Task: estimate the r²SCAN result for Ca2LiC12As (space group P-3m1, no. 164).
Answer: shear modulus 89 GPa and Young's modulus (Y) 217 GPa

Q: What does r2SCAN with the coupling to phonons give for NbTi2Hf3N6 (space group Cm, no. 8)?
A: The Sommerfeld constant γ from r2SCAN is 16.85 mJ/(mol K²).

Q: What does r2SCAN+U give for V2O5 (space group C2/m)?
A: The formation energy is -2.3 eV per atom.
Experimentally, V2O5 (Pmmn) has a formation enthalpy of -1558 kJ/mol (298 K).

Q: What does r²SCAN give for Sn4BiPTe4 (space group R3m, no. 160)?
A: The formation energy is -0.2 eV per atom.

Task: estimate the HSE06 result for Mn3GeO8 (space group C2/m, no. 12).
Answer: calculated smallest direct gap 2.38 eV, calculated energy gap including spin-orbit interaction 2.38 eV, volumetric mass density 5.52 g/cc and formation energy ΔEcp relative to the most competing phases 4 meV per atom

Q: What does r2SCAN+rVV10 give for Ir15PtBi12Sb5S15 (space group R3, no. 146)?
A: The bulk modulus is 143 GPa.

Q: What does r²SCAN give for AlRu4Ge3 (space group P4/mmm, no. 123)?
A: The volumetric mass density is 9.99 g/cc, the formation energy ΔEcp relative to the most competing phases is 20 meV per atom, the cohesive energy per atom is 5.43 eV per atom and the DOS at the Fermi level is 0.20 per eV per atom.

Task: estimate the GGA-PBEsol result for germanium(IV) oxide (GeO2) (space group I4_1/amd, no. 141).
Answer: formation energy -1.7 eV per atom
In experiments on GeO2 (phase not stated), the formation enthalpy is -2.004 eV/atom (298 K).